Crystal; Symmetry; Method; Remark; Lattice constant a [Å]; Lattice constant c [Å]; experimental value
t-zirconia; -; PBE; doubtful; 3.621; 5.283; a = 5.11 Å (tetragonal, face-centred fluorite-type cell)
HfPt2SeTe5; #156; PBE+D3(BJ); -; 3.971; 16.71; -